Simulation summary

- TiSiO4 [P2], [010] axis strained uniaxially by -1.2%: r²SCAN longest O–X distance (X = first-shell neighbor) 1.816 Å, average transverse strain 0.068 %
- ZrTi3O8 [P1]: PBE longest O–X distance (X = first-shell neighbor) 2.188 Å
- GeSiN2O [P2_1], [010] axis strained uniaxially by -1%: PBEsol (remark: doubtful) longest O–X distance (X = first-shell neighbor) 1.779 Å
- CdSnSiGeO7 [P1]: PBE longest O–X distance (X = first-shell neighbor) 1.784 Å
- SnGeO4 [P2/c], -1.2% (100) biaxial strain: r²SCAN longest O–X distance (X = first-shell neighbor) 2.125 Å, lattice strain perpendicular to the (100) planes 1.182 %
- WO2Br2 [Pmma], [100] axis strained uniaxially by -1%: rev-vdW-DF2 longest O–X distance (X = first-shell neighbor) 1.885 Å, average transverse strain 0.230 %
- Sn2GeSiO8 [Cmmm], -1.5% (010) biaxial strain: PBEsol longest O–X distance (X = first-shell neighbor) 2.084 Å, lattice strain perpendicular to the (010) planes 0.383 %
- MgZnO2 [Cm], -1% (001) biaxial strain: PBEsol longest O–X distance (X = first-shell neighbor) 1.987 Å, lattice strain perpendicular to the (001) planes 1.062 %
- CrPt2CoO4 [C2/m], -0.75% biaxial strain in the (001) plane: PBEsol longest O–X distance (X = first-shell neighbor) 1.988 Å, lattice strain perpendicular to the (001) planes 0.879 %
- Al3GaO6 [Cm], +4.5% (010) biaxial strain: PBE longest O–X distance (X = first-shell neighbor) 2.159 Å, lattice strain perpendicular to the (010) planes -1.819 %
- InGa3O6 [Cm], [100] axis strained uniaxially by -1%: PBE longest O–X distance (X = first-shell neighbor) 2.221 Å, average transverse strain 0.295 %
- W3MoO12 [Amm2], [010] axis strained uniaxially by -2.4%: r²SCAN longest O–X distance (X = first-shell neighbor) 1.893 Å, average transverse strain 0.920 %
- GeSiO4 [P2_1], [100] axis strained uniaxially by -1.5%: PBEsol longest O–X distance (X = first-shell neighbor) 1.754 Å, average transverse strain 0.034 %
- HfGeO4 [Cmmm]: PBEsol longest O–X distance (X = first-shell neighbor) 2.101 Å
- Y2O3 [P2_1/m], -0.75% (010) biaxial strain: r²SCAN longest O–X distance (X = first-shell neighbor) 2.675 Å, lattice strain perpendicular to the (010) planes 0.427 %
- TiNbO4 [Pmn2_1], +2.4% (100) biaxial strain: PBEsol longest O–X distance (X = first-shell neighbor) 2.088 Å, lattice strain perpendicular to the (100) planes -1.638 %